DFT results

Q: What does HISS give for an O vacancy with added 2 H near the interface of monoclinic HfO2(001) on amorphous SiO2 (0.2 Å into the monoclinic HfO2 from interface 1) (remark: one site in one model; a metastable level in HSE06; the passivant doesn't stay bonded at the defect; the defect moves or rebonds away from this site; a nearby site is lower; a lower state of another sort isn't counted; the same calculation in HSE06 missed its lab check)?
A: The transition level above valence band of monoclinic HfO2 (+4/+3) is 6.38 eV.

Task: estimate the ωB97X-D3(BJ) result for the MoF<sub>5</sub> + BCl<sub>3</sub> → MoClF<sub>4</sub> + BCl<sub>2</sub>F ligand-exchange transition state in the gas phase (doublet PES).
Answer: B-F distance (forming bond) 2.18 Å and B-F Mayer bond order (forming bond) 0.18